Formula; Symmetry; Functional; Result
Zn₄MnSe₅; I4̄; r2SCAN+rVV10 shifted to the HSE06 gap; "static refractive index n(0) 2.45; ε_∞ 5.99; refractive index at 589 nm 2.61; Δn (long-wavelength limit) 0.000; double refraction for 589 nm light 0.002; direct-transition absorption onset at α = 1 × 10⁴ cm⁻¹ 2.64 eV"
Ag2Cd3Cl8; C2/m; r2SCAN+rVV10; "energy above the convex hull 16 meV atom⁻¹; cohesive energy E_c 2.78 eV atom⁻¹; calculated density 4.42 g/cm³"
FePTe; P2₁/c; r²SCAN; enthalpy of formation -0.23 eV atom⁻¹
Ba₂InRuO₆; P3̄m1; r2SCAN shifted to the HSE06 gap; "static refractive index n(0) 2.24; ε_∞ 5.01; refractive index at 589 nm 2.36; Δn (long-wavelength limit) 0.036; double refraction for 589 nm light 0.049; direct-transition absorption onset at α = 1 × 10⁴ cm⁻¹ 2.85 eV"